## tantalum vanadium oxide TaVO5 [Pmn21, #31], (100) surface, 5.6 Å slab
HSEsol results
theoretical minimum direct band gap: 3.185 eV

## ZnGeN2 (zinc germanium dinitride) [R3m, #160], (11-20) surface, 9.7 Å slab
HSE06+D3(BJ) results
theoretical minimum direct band gap: 1.219 eV
expt.: bulk ZnGeN2 (Pna21): band gap = 3.2 eV

## BiSb3Se3Te3 [Cm, #8], 2D sheet, thickness of 2 layers
PBE0@PBE results
theoretical minimum direct band gap: 1.206 eV

## Bi2O2Se (bismuth oxyselenide) [I4/mmm, #139], (100) surface, 3.9 Å slab
PBE+D3(BJ) results
theoretical minimum direct band gap: 1.562 eV

## AuTlI4 [P21/c], sheet, 1 layer
rev-vdW-DF2 results
theoretical minimum direct band gap: 0.757 eV

## indium gallium arsenide In2GaAs3 [Imm2, #44], (010) surface, 12.6 Å slab
PBEsol results
theoretical minimum direct band gap: 0.498 eV

## hafnium tin sulfide HfSnS4 [P2/m, #10], 2D sheet, thickness 1 layer
HSEsol results
theoretical minimum direct band gap: 1.840 eV

## (10-10)-oriented B6N3AsP2 surface [P31m, #157], 13.0 Å slab
HSE06@PBE results
theoretical minimum direct band gap: 0.691 eV

## (100)-oriented In3PAsSb surface [Imm2, #44], 10.9 Å slab
WC results
theoretical minimum direct band gap: 0.536 eV

## tetragonal barium dioxide [I4/mmm, #139]
optB86b-vdW results
theoretical minimum direct band gap: 2.319 eV

## (0001)-oriented 4H-germanium surface, 20.0 Å slab, dangling bonds saturated with H
HSEsol results
theoretical minimum direct band gap: 0.758 eV

## Ca4P2O [I4/mmm], (100) surface, 11.1 Å film
HSE06 results
theoretical minimum direct band gap: 0.673 eV

## silver gallium bromide AgGaBr4 [C2/m, #12], 2D sheet, thickness of 2 layers
HSE06@PBE results
theoretical minimum direct band gap: 2.414 eV

## (11-20)-oriented 4H-zinc monosulfide surface, 5.7 Å slab
PBE0 results
theoretical minimum direct band gap: 4.605 eV
expt.: bulk ZnS (4H, P63mc): band gap = 3.85 eV

## sodium lithium carbide Na5LiC6 [Imm2, #44], (010) surface, 12.1 Å slab
WC results
theoretical minimum direct band gap: 3.452 eV

## beta-gallium monosulfide, 2D sheet, thickness of 2 layers
rev-vdW-DF2 results
theoretical minimum direct band gap: 2.090 eV
expt.: bulk GaS (P63/mmc): smallest direct gap = 2.8 eV (298 K, approximate one-photon absorption edge)